{"formula": "Ti6TaAl5", "sg": "Cmmm", "xc": "EAM (force field)", "remark": "without LO-TO splitting", "highest zone-center phonon frequency [cm⁻¹]": 275}
{"formula": "In₃B₂Sb₅", "sg": "I4̄m2", "xc": "PET-OMat-S (machine-learned potential)", "remark": "without LO-TO splitting", "highest zone-center phonon frequency [cm⁻¹]": 462}
{"formula": "Ta₄Ni₃", "sg": "P6/mmm", "xc": "MACE-MPA-0 (machine-learned potential)", "remark": "without LO-TO splitting", "highest zone-center phonon frequency [cm⁻¹]": 288}
{"formula": "Cr₃Pt", "sg": "Pm3̄m", "xc": "SevenNet-l3i5 (machine-learned potential)", "remark": "without LO-TO splitting", "highest zone-center phonon frequency [cm⁻¹]": 242}
{"formula": "Ca₄Hf₃TiO₁₁", "sg": "Pm", "xc": "GGA-PBEsol", "remark": "without LO-TO splitting", "highest zone-center phonon frequency [cm⁻¹]": 804}
{"formula": "CdHgSSe", "sg": "P3m1", "xc": "AM05", "remark": "without LO-TO splitting", "highest zone-center phonon frequency [cm⁻¹]": 245}
{"formula": "ScPdNS", "sg": "P4/mmm", "xc": "PET-OMat-S (machine-learned potential)", "remark": "without LO-TO splitting", "highest zone-center phonon frequency [cm⁻¹]": 358}
{"formula": "CdMn₂O₄", "sg": "Imma", "xc": "PET-OMat-S (machine-learned potential)", "remark": "without LO-TO splitting", "highest zone-center phonon frequency [cm⁻¹]": 510}
{"formula": "C₃₂H₁₆O₆", "sg": "P2₁/c", "case": "at 2 GPa", "xc": "HSE06+D3(BJ)", "remark": "without LO-TO splitting", "highest zone-center phonon frequency [cm⁻¹]": 3269}
{"formula": "BaCaAl2O5", "sg": "Cm", "xc": "rigid-ion Morse (force field)", "remark": "without LO-TO splitting", "highest zone-center phonon frequency [cm⁻¹]": 937}
{"formula": "AgLi2IrH6", "sg": "P-3m1", "xc": "DFT-LDA", "remark": "without LO-TO splitting", "highest zone-center phonon frequency [cm⁻¹]": 2064}
{"formula": "CuAgHgSiSe₂Te₂", "sg": "C2", "xc": "PET-OMat-S (machine-learned potential)", "remark": "without LO-TO splitting", "highest zone-center phonon frequency [cm⁻¹]": 350}